Computed values

Within r2SCAN on HSE06 geometries, the P<sub>N</sub>–N<sub>i</sub> pair in gallium(III) nitride (charge 0, spin 1/2, about Cs symmetry, nucleus: Ga with 4 N at 1.93 to 1.96 Å, 5.07 Å from the atom with the most spin, mean of 2 alike) (remark: the isotropic part lacks core polarization; in a test radical the isotropic part was over 25% off the all-electron value) is found to have an isotropic hyperfine parameter a(⁶⁹Ga) of 28.7 MHz and a Ga-69 dipolar hyperfine constant A<sub>dip</sub> (A∥ = A<sub>iso</sub> + 2A_dip) of 2.16 MHz.

Within r2SCAN on HSE06 geometries, Pb on Ga's site in β-Ga2O3 (C2/m) (charge 0, spin 1/2, on the Ga site with 6 O at a mean 2.00 Å, about Cs symmetry, nucleus: Ga with 6 O at 1.92 to 2.10 Å, 5.49 Å from the atom with the most spin, mean of 2 alike) (remark: this charge is never the stable one; the isotropic part lacks core polarization; in a test radical the isotropic part was over 25% off the all-electron value) is found to have an isotropic hyperfine parameter a(⁶⁹Ga) of 20.3 MHz and a Ga-69 dipolar hyperfine constant A<sub>dip</sub> (A∥ = A<sub>iso</sub> + 2A_dip) of 0.17 MHz.